Simulation summary

When an ordered alloy with B on 1 of 16 Si sites in Si (Fd-3m) (neutral Si15B cell of symmetry F-43m, in shear on (111) along [11-2], other stresses relaxed) is calculated with DFT (r2SCAN), the separation of the neighboring silicon atoms pulled apart most when sheared to 17.5% strain is 2.441 Å, the separation of the neighboring silicon atoms pulled apart most when sheared to 21% strain is 2.459 Å, the separation of the neighboring silicon atoms pulled apart most when sheared to 24.5% strain is 2.475 Å, the separation of the neighboring silicon atoms pulled apart most when sheared to 28% strain is 2.491 Å, the separation of the neighboring silicon atoms pulled apart most when sheared to 31.5% strain is 2.513 Å and the separation of the neighboring silicon atoms pulled apart most when sheared to 35% strain is 2.550 Å.
We ran hybrid DFT (HSE06) on interstitial O in α-Al2O3 (R-3c) (net spin 0 μB at charge 0 and 1 μB at charge -1) (remark: one charge is never the lowest (negative U)) and found that its trap level Et − Ev (0/-1) is 4.68 eV and its trap depth Ec − Et (0/-1) is 3.44 eV.